First-principles data

When SrNiIn3 (I4mm) is calculated with r2SCAN meta-GGA, the K0 is 57 GPa.
When magnesium rhodium boride (Mg₂Rh₅B₄) (Fmmm, #69) is calculated with r2SCAN meta-GGA, the K0 is 178 GPa.